## CdPb3S3Se (R3m)
DFT (PBEsol) results
calculated energy gap: 0.45 eV

## C16H8N2 (P-1, triclinic), at 2 GPa
HSE06+D3 results
calculated energy gap: 1.95 eV

## Cr4CoRh (F-43m, cubic)
r2SCAN meta-GGA results
calculated energy gap: 0.00 eV

## Sn2GeSeTe2 (P3m1, trigonal), -1% biaxial strain in the (0001) plane
HSE12s results
calculated energy gap: 0.38 eV